We ran r²SCAN+SOC on the (100) surface plane of TaPd₂Cu [I4/mmm] (3.8 Å thick layer) and found that its density of states within about 0.2 eV of the Fermi level is 1.178 states/eV per atom.
We ran HSE12s on the (101̄0) surface plane of MgScGa [P6₃/mmc] (16.4 Å thick layer) and found that its theoretical band gap is 0.00 eV.
When Ni₂Cu₇ [P3̄1m] is calculated with DFT (PBEsol), the elastic constant C33 is 324.6 GPa, the elastic constant C44 is 58.50 GPa, the Poisson's ratio (Hill average) is 0.333, the longitudinal speed of sound in a polycrystal is 5.413 km/s, the transverse speed of sound in a polycrystal is 2.706 km/s and the elastic Debye temperature is 405.9 K.
When the (001) surface plane of NiFe [I4₁/amd] (12.4 Å thick layer) is calculated with PBEsol+SOC, the work function is 4.69 eV.
We ran BEEF-vdW on Fe₅Pt₂Ni₅ [C2/m] (remark: doubtful: it includes the strain energy of another functional's geometry) and found that its formation energy is -0.07 eV per atom.
When Fe3Co3Ni [I4mm] is calculated with DFT (PBEsol), the formation energy is 0.02 eV per atom.
When Sn substituting for C (site 2 of 2) in 4H-SiC [P63mc] (1 in 36) is calculated with DFT (LDA) (remark: doubtful: it includes the strain energy of another functional's geometry), the substitution energy is 7.61 eV.
When the point defect v_N[0] (site 6 of 8) in In₄GaAl₃N₈ [Cm] (32-atom supercell) is calculated with hybrid DFT (HSE06) (remark: doubtful: the moment doesn't fit the electron count, so bands are partly filled on this k-mesh), the theoretical widest gap near the Fermi level is 1.670 eV, the theoretical gap between filled and empty levels is 0.000 eV, the net spin moment of the cell is 0.500 μB and the largest spin moment on one atom is 0.082 μB.
We ran r²SCAN+D3(BJ)-ATM+SOC on a neutral Zr vacancy in ZrNb5N6 [R32] (48-atom cell, from the pure elements) (remark: doubtful: it includes the strain energy of another functional's geometry) and found that its formation energy is 3.46 eV.
When In₄P₃As [R3m] is calculated with hybrid DFT (HSE06), the volume is 26.4 Å³ per atom.
When the point defect v_Te[0] in a sheet of InSiTe₃ (30-atom supercell) is calculated with DFT (r2SCAN) (remark: doubtful), the electron affinity is 4.30 eV.
We ran DFT (PBEsol) on the (110) surface plane of PdAl₂ [Fm3̄m] (14.6 Å thick layer) and found that its work function is 4.52 eV.
We ran hybrid DFT (HSE06) on a (001) film of ScPdGa (about 8 Å thick) and found that its work function is 4.30 eV.
When Ta₇Mo [Cmmm] is calculated with DFT (r2SCAN), the density of states within about 0.4 eV of the Fermi level is 1.145 states/eV per atom.
When Cs₂K₂CdP₂ [R3̄m] is calculated with SevenNet-0 (machine-learned potential) (remark: without LO-TO splitting), the highest zone-center phonon is 325 cm⁻¹.
When the (0001) surface plane of Ta₂Co₃Au₂ [R3̄m] (6.6 Å thick layer) is calculated with HISS, the theoretical band gap is 0.00 eV.
When the (101) surface plane of scheelite-type LuVO₄ [I4₁/a] (9.0 Å thick layer) is calculated with DFT (r2SCAN), the surface energy is 1.12 J/m².
We ran DFT (PBEsol) on Er substituting for La in LaCuO3 [R-3c] (1 in 8) and found that its density of states within about 0.4 eV of the Fermi level is 0.356 states/eV per atom, its spin polarisation near the Fermi level is -24.15 %, its net spin moment of the cell is 2.997 μB and its largest spin moment on one atom is 2.813 μB.
When the point defect Va_Ta[0] (site 1 of 2) in Ta₃V₂C₅ [R3̄m] (40-atom supercell) is calculated with DFT (r2SCAN), the mean outward shift of the defect site's first shell of neighbours is 0.027 Å and the largest shift of a host atom is 0.167 Å.
When the point defect Ag_Rh (site 2 of 3) in La₂ScRh₄Si₃ [C222] (on 1 of 12 sublattice sites) is calculated with DFT (r2SCAN), the density of states within about 0.4 eV of the Fermi level is 0.592 states/eV per atom.
We ran MACE-MPA-0 (machine-learned potential) on the (010) surface of Sc6GeTe5 [C2/m] (12.2 Å film) and found that its surface energy is 0.53 J/m².
We ran DFT (PBEsol) on CoPtNi₂ [P4/mmm] and found that its density of states within about 0.4 eV of the Fermi level is 1.338 states/eV per atom, its spin polarisation near the Fermi level is -61.58 % and its largest spin moment on one atom is 1.831 μB.
When the point defect Sn_As (next to 3 As, 2 Mo and 1 V) in VMoAs₄ [Cm] (on 1 of 24 sublattice sites) is calculated with PET-MAD-S 1.6 (machine-learned potential), the substitution energy is 0.96 eV.
We ran v2-sregTM on the (112̄0) surface plane of HgAsP [R3m] (8.7 Å thick layer) and found that its electron affinity is 4.46 eV.